First-principles data

At the SevenNet-0 (machine-learned potential) level, monoclinic ordered Sn₀.₁Si₀.₃Ge₀.₆ (space group Cm) (+3.38% shear strain between [010] and [100]) (remark: without LO-TO splitting) shows a highest Γ-point phonon frequency of 336 1/cm.
At the MACE-MPA-0 (machine-learned potential) level, tetragonal VFe₂Cu (space group I4̄m2) (on the lattice of VCuPd2) (remark: without LO-TO splitting) shows a highest Γ-point phonon frequency of 166 1/cm.
At the rVV10 level, SrBrI (space group C2/m) (remark: without LO-TO splitting) shows a highest Γ-point phonon frequency of 152 1/cm.
According to MACE-MPA-0 (machine-learned potential), rhombohedral InBiO₂ (space group R3̄m) (remark: without LO-TO splitting) has a highest Γ-point phonon frequency of 505 1/cm.
According to PBEsol, Cd2ZnSTe2 (space group I-4m2) (remark: without LO-TO splitting) has a highest Γ-point phonon frequency of 244 1/cm.
According to r2SCAN, tetragonal YInGa₂N₄ (space group I4̄) (-1.2% biaxial strain in the (001) plane) (remark: without LO-TO splitting) has a highest Γ-point phonon frequency of 642 1/cm.
According to PBEsol, ZrAl3-type Pd₃In (remark: without LO-TO splitting) has a highest Γ-point phonon frequency of 209 1/cm.
According to SevenNet-0 (machine-learned potential), tetragonal Ni₄Zn₃Al (space group I4/mmm) (remark: without LO-TO splitting) has a highest Γ-point phonon frequency of 297 1/cm.
At the rigid-ion Morse (force field) level, β-strontium monoaluminate (space group P6₃22) (remark: without LO-TO splitting) shows a highest Γ-point phonon frequency of 930 1/cm.
According to EAM (force field), W (space group Pm-3n) (+0.5% uniaxial strain along [110]) (remark: without LO-TO splitting) has a highest Γ-point phonon frequency of 193 1/cm.
According to PBEsol+D3(BJ), trigonal AcScTeO₆ (space group P312) (-1% uniaxial strain along [0001]) (remark: without LO-TO splitting) has a highest Γ-point phonon frequency of 688 1/cm.
At the PBEsol level, InAsS (space group P21/m) (remark: without LO-TO splitting) shows a highest Γ-point phonon frequency of 272 1/cm.
At the SevenNet-l3i5 (machine-learned potential) level, tetragonal Mg₂RuPtCu₄ (space group I4/mmm) (remark: without LO-TO splitting) shows a highest Γ-point phonon frequency of 317 1/cm.
At the PBEsol level, orthorhombic TaIr (space group Pnma) (remark: without LO-TO splitting) shows a highest Γ-point phonon frequency of 193 1/cm.
At the HSE06 level, hexagonal VAs₂ (vanadium diarsenide) (space group P6₄22) (remark: without LO-TO splitting) shows a highest Γ-point phonon frequency of 218 1/cm.
According to vdW-DF2, BeCdZn2S4 (space group Amm2) (remark: without LO-TO splitting) has a highest Γ-point phonon frequency of 443 1/cm.
At the SevenNet-l3i5 (machine-learned potential) level, cubic ZrCoZnIn (space group F4̄3m) (remark: without LO-TO splitting) shows a highest Γ-point phonon frequency of 170 1/cm.
At the MACE-MPA-0 (machine-learned potential) level, tetragonal ScTiO (space group P4/nmm) (remark: without LO-TO splitting) shows a highest Γ-point phonon frequency of 379 1/cm.
According to rVV10, Sb2AsS2 (space group C2/m) (at 3 GPa) (remark: without LO-TO splitting) has a highest Γ-point phonon frequency of 302 1/cm.
According to r2SCAN, triclinic MgSc₂SeS₂Te (space group P1) (remark: without LO-TO splitting) has a highest Γ-point phonon frequency of 339 1/cm.
According to PBEsol, D022 TaAl3 (space group I4/mmm) (-1.5% biaxial strain in the (100) plane) (remark: without LO-TO splitting) has a highest Γ-point phonon frequency of 369 1/cm.
According to r2SCAN, HfTi2SiC4 (space group P3m1) (-0.8% biaxial strain in the (0001) plane) (remark: without LO-TO splitting) has a highest Γ-point phonon frequency of 832 1/cm.
According to HSE06, orthorhombic PdSbAs (space group Pmn2₁) (remark: without LO-TO splitting) has a highest Γ-point phonon frequency of 236 1/cm.
At the GFN1-xTB (tight binding) level, rhombohedral Zr₃S₂Se₄ (space group R3) (at 1.5 GPa) (remark: doubtful: it relaxed to a cell whose proportions differ from the given one's by over 8%; without LO-TO splitting) shows a highest Γ-point phonon frequency of 268 1/cm.
At the MACE-MPA-0 (machine-learned potential) level, YSc5AlN7 (space group R3m) (-3% uniaxial strain along [1-100], other dimensions held) (remark: without LO-TO splitting) shows a highest Γ-point phonon frequency of 673 1/cm.
According to r2SCAN, rhombohedral lanthanum aluminum oxide (space group R3̄c) (+2.4% uniaxial strain along [1-100]) (remark: without LO-TO splitting) has a highest Γ-point phonon frequency of 751 1/cm.
At the MACE-MPA-0 (machine-learned potential) level, rhombohedral ordered In₀.₇₅Al₀.₂₅P₀.₂₅Sb₀.₇₅ (space group R3m) (on the lattice of Ga3AlPSb3) (remark: without LO-TO splitting) shows a highest Γ-point phonon frequency of 448 1/cm.
According to r2SCAN, Cu2CdSnSeTe3 (space group Cm) (+3% uniaxial strain along [010], other dimensions held) (remark: without LO-TO splitting) has a highest Γ-point phonon frequency of 197 1/cm.
According to PBEsol, monoclinic BeCdSe₂ (space group Cm) (at 1 GPa) (remark: without LO-TO splitting) has a highest Γ-point phonon frequency of 512 1/cm.
According to HSE06, Ba2HfS2Se2 (space group I4/mmm) (remark: without LO-TO splitting) has a highest Γ-point phonon frequency of 345 1/cm.
At the HSE06+D3(BJ) level, 1T-titanium(IV) selenide (space group P3̄m1) (remark: without LO-TO splitting) shows a highest Γ-point phonon frequency of 340 1/cm.
At the rev-vdW-DF2 level, trigonal AlAsSiS (space group P3m1) (remark: without LO-TO splitting) shows a highest Γ-point phonon frequency of 494 1/cm.